Calculated properties

formula	case	functional	remark	E_TS relative to the gas-phase reactant [eV]
the reaction Ru(acac)2(CO)2* → Ru(acac)2(CO)* + CO* on Ru(10-15) precovered with 1.2 acac per nm²	1.69 nm² cell, acac: acetylacetonate	RPBE//rev-vdW-DF2	any barrier to entering the layer is left out	1.72